When Hf3SnO8 [P-43m] is calculated with DFT (PBEsol), the shear modulus of elasticity is 51 GPa and the modulus of elasticity is 142 GPa.

We ran DFT (r2SCAN) on ordered Sr₀.₅Ca₀.₅CoN [Pmmm] and found that its shear modulus of elasticity is 56 GPa and its modulus of elasticity is 140 GPa.

We ran DFT (r2SCAN) on Y3O2Cl [P63/mmc] and found that its shear modulus of elasticity is 64 GPa and its modulus of elasticity is 153 GPa.

We ran r2SCAN+rVV10 on La₃Mg₂P₂S₂ [R3̄m] and found that its shear modulus of elasticity is 47 GPa and its modulus of elasticity is 119 GPa.

We ran r2SCAN+rVV10 on AlSbSe [Pm] and found that its shear modulus of elasticity is 14 GPa and its modulus of elasticity is 35 GPa.

When GdAlO3 perovskite [Pnma] is calculated with DFT (r2SCAN), the shear modulus of elasticity is 123 GPa and the modulus of elasticity is 307 GPa. Experimentally, GdAlO3 (Pnma) has a shear modulus of 120 GPa (perovskite, isotropic aggregate value).

When Sr4BiO7 [P21] is calculated with DFT (r2SCAN), the shear modulus of elasticity is 41 GPa and the modulus of elasticity is 106 GPa.

When Sc₂O₂Te [I4/mmm] is calculated with DFT (r2SCAN), the shear modulus of elasticity is 45 GPa and the modulus of elasticity is 118 GPa.

When Sc₃ZnB₄ [Pmmm] is calculated with DFT (r2SCAN), the shear modulus of elasticity is 125 GPa and the modulus of elasticity is 288 GPa.

We ran DFT (r2SCAN) on Ti₃O₅ [C2/m] and found that its shear modulus of elasticity is 100 GPa and its modulus of elasticity is 256 GPa.

We ran DFT (r2SCAN) on Li₃Pd₄Be₁₆Al [R3m] and found that its shear modulus of elasticity is 105 GPa and its modulus of elasticity is 247 GPa.

When SiS2 [Fdd2] is calculated with DFT (r2SCAN), the shear modulus of elasticity is 10 GPa and the modulus of elasticity is 25 GPa.

When ordered Cs₂Te₁.₅S₁.₅ [P1] is calculated with r2SCAN+rVV10, the shear modulus of elasticity is 9 GPa and the modulus of elasticity is 22 GPa.

When NiAs-type PtBi [P63/mmc] is calculated with DFT (r2SCAN), the shear modulus of elasticity is 32 GPa and the modulus of elasticity is 89 GPa.

We ran DFT (r2SCAN) on ZrIBr [Cm] and found that its shear modulus of elasticity is 12 GPa and its modulus of elasticity is 31 GPa.

When Cu₂NiTiO₄ [C2/c] is calculated with r2SCAN+U, the shear modulus of elasticity is 51 GPa and the modulus of elasticity is 137 GPa.